crystal	space group	system	method	remark	result
GaNb2C MAX phase	P6_3/mmc	with the lattice vectors of Nb2AlC	r2SCAN+rVV10	-	density of electronic states g(E) within roughly 0.2 eV on either side of the Fermi level 0.413 states/eV per atom
ZrTaTe4	P2/m	with the lattice vectors of TaPtTe4	r2SCAN+rVV10	-	density of electronic states g(E) within roughly 0.2 eV on either side of the Fermi level 0.541 states/eV per atom
AlAuNBr	R3m	-	r2SCAN+rVV10	-	density of electronic states g(E) within roughly 0.2 eV on either side of the Fermi level 0.421 states/eV per atom; Fermi-surface average of vF 2.966 10⁵ m/s
Ba2PbSnO6	P4/mmm	-1% uniaxial strain along [110]	DFT (PBEsol)	doubtful: the average over energy may be far from the value at the Fermi level itself, and can even change the other way	density of electronic states g(E) within roughly 0.2 eV on either side of the Fermi level 0.206 states/eV per atom
BiSn	Fm-3m	-	vdW-DF-C09	doubtful	density of electronic states g(E) within roughly 0.2 eV on either side of the Fermi level 0.560 states/eV per atom; Fermi-surface average of vF 13.15 10⁵ m/s
cubic perovskite TiLaO3	-	-1.2% isotropic strain within the (001) plane	DFT (r2SCAN)	-	density of electronic states g(E) within roughly 0.2 eV on either side of the Fermi level 0.397 states/eV per atom; strain energy 3.768 meV/atom; half-trace of the in-plane stress tensor (compression negative) -4.365 GPa
In3Cu7	C2	+2% [010] uniaxial strain	DFT (PBE)	-	density of electronic states g(E) within roughly 0.2 eV on either side of the Fermi level 0.274 states/eV per atom; strain energy 1.228 meV/atom
TaScGe2Te2	P4mm	-	RPBE	-	density of electronic states g(E) within roughly 0.2 eV on either side of the Fermi level 0.265 states/eV per atom
Ni	I4/mmm	at 4 GPa	DFT (LDA)	doubtful	density of electronic states g(E) within roughly 0.2 eV on either side of the Fermi level 1.408 states/eV per atom; near-EF spin polarization -60.14 %
WTi3Si4	Pmm2	at 6 GPa	DFT (PBEsol)	-	density of electronic states g(E) within roughly 0.2 eV on either side of the Fermi level 0.476 states/eV per atom
SnIn	Cmme	-3% isotropic strain within the (100) plane	DFT (r2SCAN)	doubtful: the k-mesh, or the interpolation on it, may be too coarse	density of electronic states g(E) within roughly 0.2 eV on either side of the Fermi level 0.495 states/eV per atom; Fermi-surface average of vF 10.29 10⁵ m/s
Pd3Mg3As4	P-43m	+1.6% [111] uniaxial strain	DFT (r2SCAN)	-	density of electronic states g(E) within roughly 0.2 eV on either side of the Fermi level 0.521 states/eV per atom
Ti2YS4I	P4/mmm	-	DFT (LDA)	-	density of electronic states g(E) within roughly 0.2 eV on either side of the Fermi level 0.490 states/eV per atom
TaTi	Cmmm	-	PW91	-	density of electronic states g(E) within roughly 0.2 eV on either side of the Fermi level 1.823 states/eV per atom; Fermi-surface average of vF 3.472 10⁵ m/s
V3Ta2C5	P-6m2	with the lattice vectors of Ta2Nb3C5	revTPSS	-	density of electronic states g(E) within roughly 0.2 eV on either side of the Fermi level 0.668 states/eV per atom; near-EF spin polarization 1.58 %; largest on-site spin moment 0.832 Bohr magnetons
SnAg3	P-6m2	-	DFT (PBE)	-	density of electronic states g(E) within roughly 0.2 eV on either side of the Fermi level 0.263 states/eV per atom; Fermi-surface average of vF 12.39 10⁵ m/s
Al4CuRu	P4/mmm	-	DFT (LDA)	-	density of electronic states g(E) within roughly 0.2 eV on either side of the Fermi level 0.347 states/eV per atom
ZnCuSe2	R3m	-2% isotropic strain within the (0001) plane	DFT (PBE)	-	density of electronic states g(E) within roughly 0.2 eV on either side of the Fermi level 0.501 states/eV per atom; Fermi-surface average of vF 4.183 10⁵ m/s; strain energy 5.905 meV/atom; half-trace of the in-plane stress tensor (compression negative) -2.159 GPa
AlCe3	Pm-3m	-	DFT (PBE)	-	density of electronic states g(E) within roughly 0.2 eV on either side of the Fermi level 3.032 states/eV per atom; Fermi-surface average of vF 1.404 10⁵ m/s
V2NPO	P2/m	-	DFT (PBE)	-	density of electronic states g(E) within roughly 0.2 eV on either side of the Fermi level 0.832 states/eV per atom
moncheite (PtTe2)	-	-	r2SCAN+D3(BJ)	-	density of electronic states g(E) within roughly 0.2 eV on either side of the Fermi level 0.388 states/eV per atom; Fermi-surface average of vF 5.625 10⁵ m/s
Al4CuCo	P4/mmm	-	PW91	-	density of electronic states g(E) within roughly 0.2 eV on either side of the Fermi level 0.488 states/eV per atom
ordered Zr0.5Ti0.5N	P-6m2	-	DFT (PBE)	-	density of electronic states g(E) within roughly 0.2 eV on either side of the Fermi level 0.289 states/eV per atom; Fermi-surface average of vF 4.084 10⁵ m/s; orientationally averaged unscreened plasma frequency 4.307 eV; ωp (basal plane) 3.364 eV; Drude plasma energy ħω_p along the c axis 5.746 eV; bulk resistivity × MFP, directional mean 14.36 10⁻¹⁶ Ω m²
SnSeTe	-	two-dimensional crystal, with the lattice vectors of MoSeTe	DFT (PBE)	doubtful	density of electronic states g(E) within roughly 0.2 eV on either side of the Fermi level 0.516 states/eV per atom